First-principles data

Cl-terminated Ge(100)-(2×1) (one Cl on each dimer atom) after adsorption of 18.8 O per nm², reaction H2O(g) → O(surface) + H2(g), 1.28 nm² cell by HSE06//r2SCAN+rVV10 (remark: r2SCAN+rVV10 missed its lab check on metals; a rebuilt layer, which a real surface needn't reach) -> ΔEr averaged over coverage from 0 to this value 0.24 eV
initially unpassivated copper (111) surface with bromine adsorbed to an areal density of 18.2 atoms/nm², reaction Br(g) → Br(surface), 0.66 nm² cell by r2SCAN+rVV10 (remark: this method missed its lab check; a lower structure may exist; a rebuilt layer, which a real surface needn't reach) -> ΔEr averaged over coverage from 0 to this value -2.37 eV
initially unpassivated tungsten (110) surface with nitrogen adsorbed to an areal density of 10.6 atoms/nm², reaction NH3(g) → N(surface) + 3/2 H2(g), 0.85 nm² cell by r2SCAN+rVV10 (remark: this method missed its lab check; a rebuilt layer, which a real surface needn't reach) -> ΔEr averaged over coverage from 0 to this value -0.73 eV
NH₂/NH₃-terminated GaN(0001) (3:1, one ligand on every top Ga) after NH₂-to-Br exchange at 8.6 sites/nm², reaction NH2(surface) + HBr(g) → Br(surface) + NH3(g), 1.05 nm² cell by rev-vdW-DF2//r2SCAN+rVV10 (remark: not checked against measurements; a rebuilt layer, which a real surface needn't reach; the polar slab has an unscreened field) -> ΔEr averaged over coverage from 0 to this value -0.61 eV
initially bare α-Al2O3(0001), after replacing 2.9 O per nm² by S, reaction O(surface) + 1/2 S2(g) → S(surface) + 1/2 O2(g), 1.37 nm² cell by rev-vdW-DF2//r2SCAN+rVV10 (remark: not checked against measurements; a rebuilt layer, which a real surface needn't reach) -> ΔEr averaged over coverage from 0 to this value 2.22 eV